formula & space group & system & functional & directionally averaged hole effective mass (harmonic mean) [m₀] \\
\hline
In2BrCl & P4/mmm & 1 + 1 superlattice & TASK & 0.311 \\
RbHTe & P2$_{1}$/m & - & TM & 0.703 \\